First-principles data

HSE06 run on Hf3TaRh2 (P4/mmm), (110) surface, 9.2 Å film finished: E_vac − EF = 4.19 eV
r2SCAN run on (101̄0)-oriented MgZn2-type LuRe₂ surface, thickness t = 13.8 Å finished: E_vac − EF = 3.45 eV
PBEsol run on Sc4AsSe4 (I4/m), (001) surface, 10.8 Å film finished: E_vac − EF = 4.00 eV
HSE06 run on (110)-oriented MnNiSn surface (F4̄3m, no. 216), thickness t = 6.1 Å finished: E_vac − EF = 4.22 eV
r²SCAN+rVV10 run on (001)-oriented PtNiSi surface (P4/nmm, no. 129), thickness t = 12.0 Å finished: E_vac − EF = 4.88 eV
r2SCAN run on (100)-oriented Pd₂AuAg₂In₂ surface (C2/m, no. 12), thickness t = 9.1 Å (remark: doubtful: the cells may differ in a second way, such as a distortion that only some of them made, so their differences needn't come from the stated change) finished: E_vac − EF = 4.16 eV
WC run on (100)-oriented HfRuPtSi₂ surface (I4̄m2, no. 119), thickness t = 5.9 Å finished: E_vac − EF = 4.55 eV
r²SCAN+SOC run on (112̄0)-oriented C40 tantalum disilicide surface (P6₄22, no. 181), thickness t = 7.9 Å finished: E_vac − EF = 4.31 eV; vs measured: TaSi2 (P6222): work function = 4.71 eV (298 K)